Computed values

Ga$_{3}$InSb$_{4}$ (P$\bar{4}$3m, cubic) was studied in PBEsol (remark: doubtful), where its speed of sound (shear waves, polycrystal) equals 1.725 km s⁻¹ and its Debye temperature from elastic constants equals 185.8 K.
Within LDA, GeBiSbTe4 (No. 160) (remark: doubtful: the gap is so narrow that the bands may be inverted) is found to have a harmonic mean of the directional hole effective masses of 0.031 m_0.
Cu$_{2}$MnPtS$_{4}$ (Fmm2, orthorhombic) was studied in PBEsol, where its D(E) averaged from about 0.4 eV below to about 0.4 eV above E$_{F}$ equals 0.571 states/eV per atom, its near-E$_{F}$ spin polarization equals 17.53 % and its max. atomic spin moment m$_{s}$ equals 1.961 Bohr magnetons.
PbSSnTe (11$\bar{2}$0) (R3m, rhombohedral) (6.6 Å thin film) was studied in PW91, where its ionisation energy equals 4.51 eV.
The (100) surface of D022 VPd3 (I4/mmm) (5.7 Å film) was studied in PBEsol, where its surface energy equals 2.27 J m-2.
Within PBE, MoNbW$_{2}$ (010) (Imm2, orthorhombic) (6.8 Å thin film) is found to have a D(E) averaged from about 0.2 eV below to about 0.2 eV above E$_{F}$ of 0.996 states/eV per atom.
Within MACE-MPA-0 (machine-learned potential), the neutral point defect V$_{\mathrm{O}}$ (next to 1 Si and 2 Sn) in GeO$_{8}$SiSn$_{2}$ (Immm, orthorhombic) (24-atom cell, chemical potentials of the pure elements) is found to have a defect formation enthalpy ΔH$_{f}$ of 4.21 eV.
LaRhSi$_{3}$ (100) (I4mm, tetragonal) (6.4 Å thin film) was studied in rev-vdW-DF2 (remark: doubtful: it includes the strain energy of another functional's geometry), where its surface energy equals 1.35 J m-2.
Within PBE, C$_{3}$Hf$_{2}$Ta (I4/mmm, tetragonal) is found to have a lattice parameter a of 3.246 Å, a c of 13.74 Å, a crystal density of 13.17 g/cm3, an average nearest-neighbour interatomic distance of 2.262 Å and a minimum interatomic distance of 2.242 Å.
A sheet of Sb2SeTe2 (R-3m) (3 layers) was studied in HSE06 (remark: doubtful), where its EA equals 4.14 eV.
Within PBE, the (100) surface of In3Al2As2Sb3 (Imm2) (8.9 Å film) is found to have an average nearest-neighbour interatomic distance of 2.645 Å, a distance between the top and bottom atomic planes of the slab of 7.694 Å and a minimum interatomic distance of 2.459 Å.
Within PBE, Se$_{4}$Ti$_{3}$ (P6$_{3}$/m, hexagonal) is found to have a D(E) averaged from about 0.4 eV below to about 0.4 eV above E$_{F}$ of 0.564 states/eV per atom.
Within PET-OMAD-S (machine-learned potential), the (001) surface of LiAlO2 (P41212) (4.7 Å film) is found to have a surface energy of 1.68 J m-2.
NaS$_{2}$Y (11$\bar{2}$0) (R$\bar{3}$m, rhombohedral) (9.8 Å thin film) was studied in PBE (remark: doubtful: it includes the strain energy of another functional's geometry), where its surface energy equals 0.84 J m-2.
Within PBEsol, HfN$_{3}$Zr$_{2}$ (010) (C2/m, monoclinic) (4.8 Å thin film) is found to have an average nearest-neighbour interatomic distance of 2.204 Å, a distance between the top and bottom atomic planes of the slab of 3.090 Å and a minimum interatomic distance of 2.160 Å.
The neutral point defect N$_{\mathrm{i}}$ in δ′-NNb (P6$_{3}$/mmc, hexagonal) (36-atom supercell, N-rich conditions) was studied in LDA (remark: doubtful: it includes the strain energy of another functional's geometry), where its defect formation enthalpy ΔH$_{f}$ equals 2.90 eV.
Within r²SCAN+SOC, MoReS$_{4}$ (Pm, monoclinic) (remark: doubtful: it includes the strain energy of another functional's geometry) is found to have a formation energy from the elements of -0.66 eV per atom.
Within PBE, N$_{3}$ScTi$_{2}$ (Immm, orthorhombic) is found to have a cell volume per atom of 10.1 Å³ per atom.
Within SevenNet-l3i5 (machine-learned potential), GeIr$_{2}$Si (100) (P2$_{1}$, monoclinic) (4.8 Å thin film) is found to have a surface energy of 1.02 J m-2.
Within LDA, CNVW (R3m, rhombohedral) is found to have a D(E) averaged from about 0.4 eV below to about 0.4 eV above E$_{F}$ of 0.500 states/eV per atom.
AgAl$_{6}$Hf$_{4}$Zn (C2/m, monoclinic) was studied in PBEsol, where its D(E) averaged from about 0.4 eV below to about 0.4 eV above E$_{F}$ equals 0.560 states/eV per atom.
Al$_{3}$AsP$_{2}$ (Imm2, orthorhombic) was studied in PBE, where its formation energy from the elements equals -0.58 eV per atom.
A (101) slab of H$_{2}$Ti (ca. 8 Å thick, outermost hydrogen exchanged for oxygen) was studied in PBE (remark: doubtful), where its D(E) averaged from about 0.2 eV below to about 0.2 eV above E$_{F}$ equals 0.361 states/eV per atom.
Within PBEsol, the (10-10) surface of 4H-SiC (P63mc) (8.0 Å film, hydrogen-capped) is found to have an ionisation energy of 5.01 eV.
The (110) surface of chalcopyrite ZnSnP2 (I-42d) (7.9 Å film) was studied in PBE+D3, where its calculated energy band gap equals 0.68 eV. In experiments on bulk ZnSnP2 (I-42d), the band gap is 1.66 eV (298 K, direct).
Al$_{2}$AsP (11$\bar{2}$0) (R3m, rhombohedral) (3.9 Å thin film) was studied in r²SCAN, where its EA equals 3.66 eV.
CdSnTe$_{2}$ (11$\bar{2}$0) (R$\bar{3}$m, rhombohedral) (4.4 Å thin film) was studied in optB86b-vdW, where its ionisation energy equals 5.07 eV.
Within LAK, the point defect Bi$_{\mathrm{Si}}$ (next to 4 Si) in GeSi$_{5}$Sn$_{2}$ (R3m, rhombohedral) (1 in every 20 substituted) is found to have a D(E) averaged from about 0.4 eV below to about 0.4 eV above E$_{F}$ of 0.120 states/eV per atom.
AgP$_{2}$ (001) (P2$_{1}$/c, monoclinic) (14.2 Å thin film) was studied in PBE, where its ionisation energy equals 5.23 eV.
S$_{2}$Ta (R$\bar{3}$m, rhombohedral) was studied in MACE-MPA-0 (machine-learned potential) (remark: doubtful: it includes the strain energy of another functional's geometry), where its formation energy from the elements equals -1.02 eV per atom. Measurements on S2Ta (phase not stated) find a formation enthalpy of -354 kJ/mol, or -1.223 eV/atom (298.15 K).
Within AM05, the point defect Cl$_{\mathrm{O}}$ (site 1 of 2) in HfO$_{8}$Si$_{2}$Zr (I$\bar{4}$, tetragonal) (1 in every 16 substituted) is found to have a calculated largest energy gap near the Fermi level of 3.936 eV and a calculated energy gap between occupied and unoccupied states of 0.067 eV.
bcc Ta (110) (14.1 Å thin film) was studied in PBE, where its surface energy equals 2.37 J m-2. When Ta (bcc, Im-3m) is measured, the mean surface energy is 2.9 J/m² (value for 0 K).